First-principles data

Within rev-vdW-DF2//r2SCAN+rVV10, B₂H₆ on fluorinated wurtzite ZnO(101̄0) with 11.9 F/nm² (adsorbed as the whole molecule, 0.75 per square nanometre) (remark: not checked against measurements; the surface is metastable, as it has a lower form; at best metastable, as a reacted form is lower in r2SCAN+rVV10) is found to have an adsorption energy (negative if bound) of -0.27 eV. Within r²SCAN, a single water molecule incorporated molecularly or as two hydroxyl groups in amorphous InGaZnO₄ with a low density of 4.75 g cm⁻³ (at a site beside a void where it rests at charge 0 as two hydroxyls, with O bonded to Zn at 2.08 Å, Zn at 2.13 Å, Zn at 2.16 Å, and O bonded to Zn at 1.99 Å, In at 2.12 Å) (remark: a learned potential made the glass; not checked against measurements, and a related check on crystals missed; one site in one model) is found to have an energy as two hydroxyls less that as the whole molecule of -0.92 eV. Within HSE, an H atom in an interstitial position near the boundary between monoclinic ZrO₂(001) and amorphous SiO₂ (distance to interface 1: 4.7 Å, in m-ZrO₂, CN = 1 with O for charge +1, CN = 3 with Zr for charge -1) (remark: one site in one model; the H stays a proton, with its electrons on the stack's own atoms; this method missed its lab check) is found to have an effective correlation energy U (charge 0) of -1.90 eV. Within RPBE//r2SCAN+rVV10, the reaction Y-O-H* + Hf(NMe2)4 → Y-O-Hf(NMe2)3* + HNMe2 (next cycle's ligand exchange; following O-H* + YCp3 → O-Y(C5H5)2* + CpH and then O-Y(C5H5)2* + H2O → O-Y(C5H5)(OH)* + CpH and then O-Y(C5H5)(OH)* + H2O → O-Y(OH)2* + CpH; the grafted Y is bonded to three O and one OH of the surface) on low-cristobalite SiO₂(101) with 4.9 single silanol groups per square nanometre (1.63 nm² surface cell) (remark: not checked against measurements; a surface group had already gained or lost an atom, unlike in the equation; other bonds change too; the reference surface relaxed to a lower form; the starting fragment isn't quite the equation's) is found to have a reaction energy (from the separated reactants to the separated products) of -1.70 eV. the 8-formula-unit anatase TiO₂ supercell with 1 Si substituted for Ti (coherently strained (001) film, biaxial ε_∥ = +2%, P4̄2m symmetry) was studied in LDA (remark: not checked against measurements), where its strain energy relative to the stress-free cell equals 26.1 meV per formula unit and its mean in-plane stress (positive if tensile) equals 6.5 GPa. the gas-phase protolysis MoH2Cp2 + HI → MoH2CpI + CpH was studied in ωB97M-V//ωB97X-D3(BJ) (remark: this method missed its lab check on activation energies; the saddle lies below the separated products), where its activation enthalpy at 298 K (from separated reactants, singlet path) equals 94.8 kJ/mol. Within ωB97M-V//ωB97X-D3(BJ), the gas-phase dissociation HfCp(OMe)2 → Hf(OMe)2 + Cp (remark: not checked against measurements) is found to have a bond dissociation energy at 0 K of 4.08 eV. Within rev-vdW-DF2//r2SCAN+rVV10, the reaction O-H* + Sn(NMe2)4 → O-Sn(NMe2)3* + HNMe2 (first ligand exchange) on hydroxylated (110) face of rutile SnO₂ with 4.7 terminal OH and 4.7 bridging OH per nm² (1.29 nm² surface cell) (remark: not checked against measurements; sensitive to the slab's thickness) is found to have an adsorption energy before reaction (negative if bound) of -0.81 eV. Within r2SCAN+rVV10, polar orthorhombic (Pca21) ZrO2 with Ca on 3.12% of the cation sites and Mo on 3.12% of the cation sites (stress-free, one quasi-random Zr30CaMoO64 cell, uniform polarization reversal with the polar and spacer layers swapping roles) is found to have a mean travel of the anions relative to the cations of 0.565 Å and an effective charge of an anion over its travel of -1.97 e. the N-doped (202̄1)[12̄10] symmetric tilt grain boundary in hcp Ru (interstitial segregant, 1.39 atoms/nm² of boundary) was studied in LAK + Landauer transport (remark: the same calculation in r2SCAN missed its lab check on pure metals' clean boundaries; may not be converged), where its specific resistance added to the clean boundary's equals 0.024 fΩ m², its specific resistance equals 0.490 fΩ m², its mean electron reflection probability equals 42.4 % and its Landauer conductance per area equals 0.8660 ×10¹⁵ S/m². The reaction C4H10O3P* + H2O → BuPO3H2 + OH* at a full inhibitor layer of butylphosphonic acid (bound by BuPO3H2 → PC4H10O3* + ½ H2; 5.4 per nm²) on bare Cu(111) (1.48 nm² cell) was studied in RPBE//r2SCAN+rVV10 (remark: r2SCAN+rVV10 missed its lab check on layers' densities and losses; includes a rearrangement of the surface; other bonds change too), where its activation barrier (from the adsorbed state) equals 0.56 eV. Within r2SCAN+rVV10, OH adsorbate on the clean (110) surface of tantalum (adsorbed as the whole molecule, 0.81 per square nanometre) (remark: at best metastable, as a reacted form is lower in r2SCAN+rVV10) is found to have a deformation energy of the surface of 0.09 eV, a deformation energy of the adsorbate of 0.01 eV, an interaction energy of the deformed adsorbate and surface of -5.40 eV, a nonlocal dispersion term of the adsorption energy of -0.14 eV, a zero-point energy change on adsorption of 0.14 eV and a highest harmonic wavenumber of the adsorbate of 3759 cm-1. Within DD-RSH-CAM, Ga-site Mn in wurtzite GaN (space group P6₃mc, #186) (remark: this method missed its lab check on levels) is found to have a zero phonon line (electron capture at charge 0) of 2.05 eV, a relaxation energy (electron capture at charge 0) of 0.64 eV, a mean phonon energy (electron capture at charge 0) of 79 meV, a lower bound on the Huang Rhys factor (electron capture at charge 0) of 8.1, a classical barrier to nonradiative capture (electron capture at charge 0) of 0.78 eV and an emission peak if radiative (electron capture at charge 0) of 1.41 eV. The reaction P-O + NH3 → P-NH2 + H-O of one molecule with one P-O bond in borophosphosilicate glass with three B and two P to 14 Si (modelled as Si28B6P4O75) (at one 1.56 Å bond picked as typical, with the attacked P bonded to 4 O, and the leaving O to 1 P and 1 Si at an angle of 151° to the bond) was studied in r2SCAN+rVV10 (remark: this method missed its lab check on reaction energies; the glass is a bond-switching model), where its free energy of reaction (each gas at 1 bar, 25 °C) equals 0.46 eV, its free energy of reaction (each gas at 1 bar, 400 °C) equals 1.08 eV and its free energy of reaction (each gas at 1 bar, 900 °C) equals 1.86 eV. the formation of MoO₂(HCl)(NH)Cl* from MoO₂(NH₂)Cl₂* on the Mo/N-terminated (001) surface of β-Mo₂N was studied in rev-vdW-DF2, where its N-H distance in the transition state (breaking bond) equals 1.84 Å, its Cl-H distance in the transition state (forming bond) equals 1.35 Å, its magnitude of the transition state's imaginary frequency (rigid slab) equals 44 cm-1, its net Bader charge on the adsorbate in the transition state equals -1.73 e and its zero-point correction to the forward barrier equals -0.16 eV. substitutional Al at the N site in an amorphous HfO₂ stack between TiN(001) electrodes with 5.2 extra O/nm² (site coordinated to 1 Hf and 5 Ti, 0.7 Å from the electrode's surface plane at interface 1, 8.6×10¹³ cm⁻²) was studied in LAK (remark: one site in one model; the defect moves or rebonds away from this site; includes another atom's leaving its site), where its Bader charge of the Al atom equals 1.90 e. the reaction CpH* → (Cp)* + H* on Si-terminated TiSi(210) (axes b < c < a) was studied in optB88-vdW//rev-vdW-DF2 (remark: the same calculation in rev-vdW-DF2 missed its lab check; the saddle is mainly another motion than the bond's breaking), where its activation barrier from the adsorbed reactant equals 0.29 eV and its energy of the transition state relative to the gas-phase reactant equals -0.64 eV. The band of the antisymmetric N-H stretch of NH2 bonded to Si (one mode per cell) at the reacting site after the step Mo(CO)6 → Mo(CO)5* + CO on (0001) surface of β-Si₃N₄ bearing 6.0 NH₂ and 6.0 NH per square nanometer (cell area 1.5 nm²) was studied in GGA-PBEsol (remark: not checked against measurements; the product may have lower forms), where its infrared intensity (per cell, field normal to the surface) equals 0.7 km/mol. the gas-phase insertion RhH(CO)4 + SiH2 → Rh(SiH3)(CO)4 was studied in ωB97X-D3(BJ), where its transition-state entropy at 298 K and 1 bar (relative to the separated reactants, singlet path, step 2 of 2) equals -146.3 J/(mol K) and its zero-point contribution to the transition-state enthalpy (relative to the separated reactants, singlet path, step 2 of 2) equals 4.4 kJ/mol. the reaction W(C2H5)F3* → W(C2H5)F2* + F* on W(110) was studied in rev-vdW-DF2 (remark: this method missed its lab check), where its activation barrier from the adsorbed reactant equals 0.72 eV. The open step along [11-2] on the (111) surface of Rh (space group Fm3̄m, #225) (unreconstructed, monatomic step, from vicinal (354), terrace width 10.7 Å) was studied in LDA on rescaled PBEsol geometries (remark: such dipoles came out smaller than the few measured ones), where its step dipole moment per period (positive if it lowers the work function) equals 0.359 D. a neutral H atom interacting with a neutral Ge atom in vacuum (lowest electronic state found, relative to the separated-atom limit) was studied in scalar-relativistic LDA (remark: not checked against measurements), where its interaction energy (1.2 Å apart) equals -1.391 eV and its interaction energy (1.3 Å apart) equals -2.403 eV. An O atom (neighbours Ga at 1.86 Å (which has 4 O), Zn at 1.93 Å (4 O), In at 2.03 Å (6 O); 3.53 Å from the defect) at interstitial H (charge -1; as H on metal; nearest metals Zn at 1.7 Å, Ga at 1.7 Å, Zn at 2.8 Å, Zn at 2.9 Å and Ga at 3.1 Å) in amorphous In-Ga-Zn oxide (In:Ga:Zn = 5:1:3) was studied in HSE06 ΔSCF on r2SCAN geometries (remark: not checked against measurements; a learned potential made the glass; usually not the lowest form at this charge; includes a lasting rearrangement of the glass; without the cell's charged background, about 0.2 eV higher per unit of positive charge), where its core-level O 1s binding-energy shift (relative to its element's mean in the defect-free film) equals -0.68 eV. Within transition-state theory on optB88-vdW//r2SCAN+rVV10 (no better than guessing on published processes), the initial uptake of Mo(CO)6 with no inhibitor on uncovered Mo(110) compared with hydroxyl-covered monoclinic ZrO₂(1̄11), bridging OH density 4.5 nm⁻² (p_precursor = 10 Pa) (remark: r2SCAN+rVV10 missed its lab check on sticking probabilities; first steps on ideal surfaces, not a film's selectivity; the limits are for a further step that takes 1 s or no time; this approach missed its lab check on selectivity; uptake on Mo(110) may be too high) is found to have a lower limit of log10 of the uptake rate on Mo(110) over that on ZrO2 (150 °C) of 7.2, a lower limit of log10 of the uptake rate on Mo(110) over that on ZrO2 (250 °C) of 6.7, a lower limit of log10 of the uptake rate on Mo(110) over that on ZrO2 (350 °C) of 6.3, a upper limit of log10 of the uptake rate on Mo(110) over that on ZrO2 (150 °C) of 9.0, a upper limit of log10 of the uptake rate on Mo(110) over that on ZrO2 (250 °C) of 8.1 and a upper limit of log10 of the uptake rate on Mo(110) over that on ZrO2 (350 °C) of 7.5. Ni₂Al₃ (space group P3̄m1, #164) (Al-rich by 0.2 at.%) was studied in PBEsol + dilute-defect thermodynamics (remark: the same calculation in r2SCAN missed its lab check on diffusion in compounds), where its effective activation energy at 300 °C of diffusion by the Al vacancy, formation plus migration (in the basal plane) equals 3.74 eV, its effective activation energy at 300 °C of diffusion by the Ni vacancy, formation plus migration (in the basal plane) equals 2.80 eV and its effective activation energy at 300 °C of diffusion by the Ni interstitial, formation plus migration (in the basal plane) equals 3.33 eV. the aqueous equilibrium [NiCl2(H2O)4] + Cl⁻ ⇌ [NiCl3(H2O)3]⁻ + H2O was studied in PBE0-D3(BJ)/SMD//B3LYP-D4 with 12 explicit outer waters (remark: the same calculation in ωB97M-V/SMD missed its lab check; the method's mean absolute error on like measurements is 2.2 log units), where its log10 of the binding constant at 25 °C equals -3.6. Si-site Ni in 4H-SiC (4H polytype, charge -2, spin 1, on the hexagonal site of Si, about C3v symmetry, nucleus: Si with 4 C at 1.82 to 1.91 Å, 3.1 Å from the atom with the most spin, mean of 3 alike) was studied in DD-PBE0 on HSE06 geometries (remark: the isotropic part lacks core polarization), where its isotropic ²⁹Si hyperfine coupling a equals 3.93 MHz and its axial ²⁹Si hyperfine coupling b (A∥ = a + 2b) equals -0.63 MHz. oxygen vacancy in amorphous indium–gallium–zinc oxide (In:Ga:Zn atomic ratio 2:3:1) (S7 (174-atom structural model)) was studied in HSE06 + transition-state theory with r2SCAN prefactors (remark: a learned potential made the glass; not checked against measurements; a lower path may be missing), where its log10 of the defect's diffusivity in cm²/s (charge +2, at 100 °C) equals -24.5, its log10 of the defect's diffusivity in cm²/s (charge +2, at 200 °C) equals -19.4, its log10 of the defect's diffusivity in cm²/s (charge +2, at 300 °C) equals -16.0 and its log10 of the defect's diffusivity in cm²/s (charge +2, at 400 °C) equals -13.7. the reaction Al(hfac)I* → Al(hfac)* + I* on Al-terminated θ-CuAl2(001) (hfac: hexafluoroacetylacetonate) was studied in rev-vdW-DF2 (remark: this method missed its lab check), where its activation barrier from the adsorbed reactant equals 0.64 eV. Within r2SCAN + SOC, Rh₄Pb₅ (space group Fmmm, #69) (r2SCAN-optimized geometry with lattice parameters a < b < c) is found to have a ballistic conductance per area (across the (111) plane) of 0.213 ×10¹⁵ S/m². one Ca atom on suspended single-layer 1H-WS₂ containing one W vacancy was studied in r2SCAN+rVV10 (remark: this method missed its lab check), where its binding energy (at its deepest site, against the free atom, positive if bound) equals 6.42 eV, its energy relative to the free atom (at the transition state for passing through) equals -4.49 eV, its energy relative to bulk Ca (at its deepest site) equals -4.19 eV, its energy relative to bulk Ca (at the transition state for passing through) equals -2.25 eV, its energy relative to an adatom on the pristine sheet (at its deepest site) equals -5.21 eV and its energy relative to an adatom on the pristine sheet (at the transition state for passing through) equals -3.27 eV. Within GGA-PBEsol, ZrPtGa (space group P6̄2m, #189) (r2SCAN-relaxed structure) is found to have a product ρλ of resistivity and mean free path (constant mean free path, along a) of 350 ×10⁻¹⁶ Ω m², a product ρλ of resistivity and mean free path (constant mean free path, along c) of 9.72 ×10⁻¹⁶ Ω m² and a product ρλ of resistivity and mean free path (constant mean free path, from the conductivity's mean over directions) of 27.6 ×10⁻¹⁶ Ω m².